| Compound | System | Functional | Remark | s contribution to the local spin moment in the PAW sphere [electrons] | Spin-up minus spin-down p occupancy of the atom's PAW sphere [electrons] |
|---|---|---|---|---|---|
| low-density a-InGaZnO4 model with ρ = 5.24 g·cm⁻³ | O atom (neighbours In at 2.11 Å (which has 4 O), In at 2.14 Å (4 O), In at 2.20 Å (5 O), In at 2.32 Å (6 O); 3.58 Å from the defect) at an O vacancy holding one H (charge 0; as H on metal; the missing O was bonded to 2 In and 1 Zn; nearest metals In at 1.8 Å, In at 1.9 Å, Zn at 2.2 Å, Zn at 2.5 Å and In at 3.5 Å) | HSE06 on r²SCAN geometries | a learned potential made the glass; this form is never the stable one in HSE06 | 0.005 | 0.041 |